DFT results

BeZn2SeTe2 (space group P3m1)
functional: DFT (PBEsol)
elastic constant C13: 33.04 GPa
elastic constant C33: 116.3 GPa
elastic constant C44: 25.45 GPa
Poisson's ratio (Hill average): 0.284
longitudinal speed of sound in a polycrystal: 4.234 km/s
transverse speed of sound in a polycrystal: 2.326 km/s

Cd5HgTe6 (space group P3m1)
functional: DFT (r2SCAN)
theoretical band gap: 0.69 eV